1. otherwise H-covered Ge(110), band of the bend of GeH bonded to three Ge (6 modes per cell) at the reacting site after the step Si2H6(g) → Si2H5* + H* (at two bonded surface atoms (bare Ge and bare Ge)), 1.4 nm² cell: DFT (PBEsol) (remark: not checked against measurements; the product may have lower forms) surface-normal component of the infrared intensity per cell 2.5 km/mol
2. otherwise H-covered Si(001)-2×1, band of the umbrella of SiH3 bonded to Ge (2 modes per cell) at the reacting site after the step Si2H6(g) → SiH3* + SiH3* (at neighbouring atoms of two dimers in one row (bare Ge and bare Ge)), 2.4 nm² cell: rev-vdW-DF2 (remark: not checked against measurements; the product may have lower forms) surface-normal component of the infrared intensity per cell 210 km/mol
3. (0001) surface of β-Si3N4 bearing 6.0 NH2 and 6.0 NH per square nanometer, band of the antisymmetric Si-H stretch of SiH3 bonded to N (one mode per cell) at the reacting site after the step N-H* + SiH3(NiPr2) → N-SiH3* + HNiPr2, simulation cell of 1.5 nm²: DFT (PBEsol) (remark: not checked against measurements; the product may have lower forms; rough, from few k-points) infrared intensity per cell, sum of the two in-plane polarizations 210 km/mol
4. α-cristobalite SiO2(101) surface with 4.9 single silanol groups per nm², band of the antisymmetric C-H stretch of CH3 bonded to In (4 modes per cell) at the reacting site after the step O-H* + InMe3 → O-InMe2* + CH4, simulation cell of 1.6 nm²: DFT (PBEsol) (remark: not checked against measurements; the product may have lower forms) surface-normal component of the infrared intensity per cell 3.6 km/mol